Simulation summary

A (001)-oriented surface of monoclinic Br<sub>2</sub>O<sub>2</sub>TlY [P2<sub>1</sub>/m] was studied in band alignment in G0W0 (on r2SCAN's bands), where its ionization energy (G0W0) equals 8.78 eV and its depth of the G0W0 conduction band minimum below the vacuum level at the most stable surface equals 5.60 eV.

A (110)-oriented surface of cubic Se<sub>4</sub>Tl<sub>3</sub>V [I-43m] was studied in band alignment in G0W0 (on r2SCAN's bands), where its ionization energy (G0W0) equals 5.99 eV and its depth of the G0W0 conduction band minimum below the vacuum level at the most stable surface equals 3.47 eV.

A (0001)-oriented surface of 2H-I<sub>2</sub>Pb was studied in band alignment in G0W0 (on r2SCAN's bands), where its ionization energy (G0W0) equals 7.35 eV and its depth of the G0W0 conduction band minimum below the vacuum level at the most stable surface equals 3.86 eV.

The (0001) surface of RbAs4O6Br [P6/mmm] was studied in band alignment in G0W0 (on r2SCAN's bands), where its ionization energy (G0W0) equals 7.80 eV and its depth of the G0W0 conduction band minimum below the vacuum level at the most stable surface equals 2.50 eV.

Within band alignment in G0W0 (on r2SCAN's bands), a (010)-oriented surface of orthorhombic HgN<sub>2</sub>O<sub>6</sub> [Ccce] is found to have an ionization energy (G0W0) of 9.88 eV and a depth of the G0W0 conduction band minimum below the vacuum level at the most stable surface of 6.04 eV.

Within band alignment in G0W0 (on r2SCAN's bands), a (10-10)-oriented surface of wurtzite CSi is found to have an ionization energy (G0W0) of 6.69 eV and a depth of the G0W0 conduction band minimum below the vacuum level at the most stable surface of 3.19 eV. When CSi (4H, P63mc) is measured, the electron affinity is 3.4 eV. When CSi (phase not stated) is measured, the ionisation energy is 6.5 eV (approximate value).

Within band alignment in G0W0 (on r2SCAN's bands), a (110)-oriented surface of rutile O<sub>2</sub>Sn is found to have an ionization energy (G0W0) of 9.60 eV and a depth of the G0W0 conduction band minimum below the vacuum level at the most stable surface of 6.20 eV. As measured, O2Sn (P42/mnm) has an ionisation energy of 7.9 eV (valence band maximum relative to vacuum) and an electron affinity of 4.8 eV.

A (10-11)-oriented surface of trigonal O<sub>6</sub>PbSi<sub>2</sub> [P-31m] was studied in band alignment in G0W0 (on r2SCAN's bands), where its ionization energy (G0W0) equals 9.47 eV and its depth of the G0W0 conduction band minimum below the vacuum level at the most stable surface equals 6.21 eV.